Simulation summary

With VASP (PBEsol with hybrid band edges), we obtain for ZnO, doped with 10^17.8 cm⁻³ Li, grown at 800 °C with anion share 1 and 10^−1 bar of hydrogen, annealed at 750 °C (remark: hydrogen from H2 or its compound with the anion, whichever gives it the lower chemical potential) a thermal ionisation energy of the acceptor of 0.400 eV.

With r2SCAN+D4, we obtain for trigonal PtTeS (P3m1) (orbitals: Pt S Te) a relative Te-p weight at the conduction band edge of the isolated layer of 32 %.

With DFT-r2SCAN, we obtain for rhombohedral RbPaO3 (R-3m) a heat of formation of -3.15 eV per atom.

Calculations on orthorhombic tantalum oxynitride (TaON) (Pnma) with DFT-r2SCAN yield a heat of formation of -1.92 eV per atom.